Calculated properties

r²SCAN gives PuRb4O5 (I4/m) a volume magnetization μ_0M of 0.10 T.

r²SCAN predicts that iridium-193 Mössbauer spectra of Ir2VTi (P4/mmm) has a quadrupole splitting ΔE_Q of Ir of 2.56 mm/s and an EFG V_zz (Ir) of 16.6 ×10²¹ V/m².

HSE06 + SOC predicts that positive charge carriers (holes) in Mo2ScTlO8 (P-3m1) has a thermoelectric power (TEP) at 300 K with doping of 1e+18 per cubic centimetre of 644 μV/K, a thermoelectric power (TEP) at 300 K with doping of 1e+19 per cubic centimetre of 447 μV/K, a thermoelectric power (TEP) at 300 K with doping of 1e+20 per cubic centimetre of 262 μV/K and a thermoelectric power (TEP) at 300 K with doping of 1e+21 per cubic centimetre of 117 μV/K.

r²SCAN with HSE06 band edges gives Mn incorporated on the Al sublattice in Al2BeSiN4 (I-42m) (at the chemical potential limit most favorable to the defect) a defect formation energy of the +1 charge state for E_F at the valence band edge of -0.70 eV.

r²SCAN predicts that Ti2AuGa (P4/mmm) has a paramagnetic Curie–Weiss temperature of 321 K.

HSE06 gives RbPdTeO6 (P312) a calculated band gap of 0.5 eV.

r²SCAN + SOC gives RhVGe (P4/nmm) an orbital contribution to the V magnetic moment with spins oriented along the a axis of 0.001 μ_B.

r²SCAN gives a-Mo74Al26 (remark: a learned potential made the glass) a Young's modulus (Y) of 138.493 GPa.

r²SCAN predicts that Au6HfSc (C2/m) has a Hf-site field-gradient asymmetry parameter of 0.38.

r²SCAN predicts that AuCsI4O12 (P-1) has an EFG V_zz (Au) of -3.94 ×10²¹ V/m² and an Au-site field-gradient asymmetry parameter of 0.63.

G0W0 from PBE gives Ga3Fe (P4_2/mnm) (using the r²SCAN-relaxed structure) a calculated band gap of 0.6 eV.

r²SCAN+rVV10 predicts that Fm-3m PtSn2(111) on I41md TaP(001) (remark: the work of separation and contact potential missed their lab checks) has a work of separation of 1.06 J/m2 and a ΔΦ (film relative to the substrate) of -0.12 eV.